{"formula": "ordered Sn0.0625Ge0.5625Si0.375", "sg": "F-43m", "xc": "DFT-r2SCAN", "shallow-donor binding energy in the hydrogenic effective-mass approximation [meV]": 12.5, "a_B* of a hydrogen-like donor [Å]": 40.4, "static dielectric constant for point-charge screening": 14.3}